DFT results

Task: estimate the PBE+D3(BJ) result for W4S3Se5 in P3m1 (P3m1 order with 25% unlike pairs).
Answer: E − E(P3m1 order, 30% unlike pairs) 3.259 meV atom⁻¹

Q: What does PET-MAD-S 1.6+D3(BJ) (machine-learned potential) give for ordered SnS1.4Se0.6 in P3m1 (P3m1-type order, 20% pairs of dissimilar atoms)?
A: The E − E(P3m1 order, 30% unlike pairs) is -0.428 meV atom⁻¹.